First-principles data

otherwise H-covered Ge(001)-2×1, reaction SiCl2(g) → SiCl2* (addition to dangling bonds; the Si atom bridges the two sites) at the two atoms of one dimer (bare Ge and bare Ge), 2.56 nm² cell
functional: RPBE//r2SCAN+rVV10
remark: not checked against measurements
energy change on going from the separated reactants to the product: -1.27 eV

the reaction CCHCHCCCO* → CCHCHCC* + CO* on Rh(211)
functional: r2SCAN+rVV10//rev-vdW-DF2
remark: not checked against measurements; the slab's lower magnetic state isn't used
reaction energy with each species adsorbed separately: -1.20 eV

tetragonal (P42/nmc) ZrO2:Ca with Ca at a cation-site fraction of 3.12% and compensating V_O at an O-site fraction of 1.56%, lattice-matched to the polar phase's (001) plane under -1% biaxial strain, own minimum-energy orientation, cation disorder from a single Zr31CaO63 SQS
functional: PBEsol
remark: the same calculation in r2SCAN+rVV10 missed its lab check
average clamped static dielectric constant: 46.0
ε_⊥ at constant strain (4-fold axis in-plane): 61.4
minimum principal static dielectric constant (clamped, constant strain): 20.8
middle eigenvalue of the static dielectric tensor at fixed strain: 54.2
maximum principal static dielectric constant, strain-clamped: 62.9

MoO2Cl2/hydroxylated bixbyite Y2O3(111), bridging OH density 3.1 nm⁻², molecularly adsorbed at 0.52 per nm²
functional: r2SCAN+rVV10
remark: at best metastable, as a reacted form is lower in r2SCAN+rVV10
minimum O-Y distance between adsorbate O and surface Y: 2.43 Å
minimum Mo-O distance between adsorbate Mo and surface O: 1.88 Å
shortest donor-H-to-acceptor distance in O-H···Cl hydrogen bonds from the surface: 2.24 Å
largest Mo-Cl bond length change upon adsorption: 0.167 Å
largest Mo-O bond length change upon adsorption: 0.064 Å

Cu2O(100) with 5.6 bridging OH/nm² (model of native copper oxide), reaction MoCp2H2 → MoH(C5H5)2* + H* (MoCp2H2 = bis(cyclopentadienyl)dihydridomolybdenum), simulation cell cross-section 1.43 nm²
functional: r2SCAN+rVV10
remark: not checked against measurements
reaction energy to the adsorbed products relative to the separated reactants (annealed surface): -0.92 eV

pristine (-111) facet of m-HfO2, C atom (bonded to 3 H and O) of intact adsorbed MeOH, adsorbed at a surface density of 0.76 × 10¹⁴ per cm²
functional: r2SCAN ΔSCF on r2SCAN+rVV10 geometries
remark: its lab check passed, but had no case like this
C 1s core ionization energy (relative to the vacuum level of the surface with no adsorbate, calibrated using one experimental peak): 291.82 eV

BPSG with an atomic ratio B:P:Si = 3:2:14 (modeled as Si28B6P4O75), reaction Si-O + NH3 → Si-NH2 + H-O of one molecule with one Si-O bond, single typical site, bond length 1.64 Å, target Si coordination: 4 O, leaving O coordination: 2 Si, bond angle at O: 128°, evaluated for the reaction product
functional: r2SCAN+rVV10
remark: the glass is a bond-switching model
attacked-Si Bader charge: 3.23 e
QTAIM charge of the leaving O atom: -1.47 e
Bader charge of the molecule-derived N: -1.68 e
Bader charge on the transferred H atom: 0.66 e

CuCl(110), reaction Cu(CNCH3)* + Cl* → Cu vacancy + CuCl(CNCH3)(g) at a top Cu atom (originally bonded to 3 Cl), 1.60 nm² cell
functional: RPBE//r2SCAN+rVV10
remark: not checked against measurements; the whole slab distorted, so it may not be the real surface
energy cost of releasing the etch product from the surface into the gas phase: 0.24 eV